Computed values

Formula & System & Theory & Remark & Al 2p3/2 XPS shift due to final-state effects, measured from the substrate's own peak [eV] \\
\hline
AlN(0001), with three F for every four top Al atoms & surface Al atom (bonded to 3 N and F; 1.8 Å below the adsorbate-free surface's top heavy atom) beside intact adsorbed acetic acid, coverage 1.00 per nm² & r2SCAN ΔSCF on r2SCAN+rVV10 geometries & its lab check passed, but had no case like this; the slab has an unscreened polarization field; a bond of the surface opens & 0.29 \\